DFT results

Calculations on an In atom (neighbours O at 2.09, 2.10, 2.10, 2.14 and 2.23 Å; nearest metal Zn at 2.93 Å; 3.35 Å from the defect) at interstitial H (charge 0; as H on metal; nearest metals Zn at 1.8 Å, Ga at 3.1 Å, Zn at 3.2 Å, In at 3.2 Å and In at 3.3 Å) in low-density amorphous InGaZnO4 (5.24 g/cm³) with HSE06 on r2SCAN geometries (remark: a learned potential made the glass; this form is never the stable one in HSE06) yield a local s spin magnetization inside the PAW sphere of -0.001 electrons, a p contribution to the atom's net spin in its projector augmented-wave (PAW) sphere of -0.001 electrons and a spin-up minus spin-down d occupation in the atom's PAW sphere of 0.000 electrons.